When K2P2S6 [Immm] is calculated with r2SCAN+rVV10, the ΔHf is -0.8 eV per atom.
We ran DFT (r2SCAN) on orthorhombic Rb2 S1 Te1 [Pnma, #62] and found that its net magnetization is 0.0 Bohr magnetons per atom.
We ran DFT (r2SCAN) on the (10-10) surface of Zr5Pb3 [P63/mcm] and found that its work function Φ is 4.2 eV.
We ran DFT (r2SCAN) on CaSeO3 [R-3] and found that its K0 is 50 GPa.
We ran HSE06 with spin-orbit coupling where it matters, averaged at 300 K, over all directions on monoclinic ScOF [P21/c] and found that its average hole effective mass (HSE06) is 1.65 m_e.
We ran hybrid DFT (HSE06) on trigonal La1 Na3 O3 [P-31m, #162] and found that its theoretical Eg (direct) is 4.27 eV, its density is 3.86 g/cc and its energy relative to competing phases is 134 meV/atom.
We ran r2SCAN+rVV10 on tetragonal Ag1 Al2 As1 Se2 [I-4m2, #119] and found that its lattice thermal conductivity κa at room temperature from r2SCAN BTE calculations is 2.61 W/m·K, its lattice contribution to the thermal conductivity along b at room temperature (Boltzmann transport, r2SCAN meta-GGA) is 2.61 W/m·K, its lattice contribution to the c-axis thermal conductivity at room temperature from Boltzmann transport theory at the r2SCAN level is 0.76 W/m·K, its MFP below which phonons contribute 50% of κ_lat at room temperature (r²SCAN, BTE) is 11.6 nm, its direction-averaged phonon thermal conductivity of the isotopically pure crystal at room temperature from the Boltzmann transport equation with r2SCAN is 2.01 W/m·K and its Γ_4ph/Γ_total of heat-carrying phonons at room temperature (r2SCAN, BTE) is 23.1 %.
When tetragonal potassium borohydride is calculated with DFT (r2SCAN), the ΔHf is -0.5 eV per atom. Measurements on KBH4 (Fm-3m) find a formation enthalpy of -227.4 kJ/mol (298 K).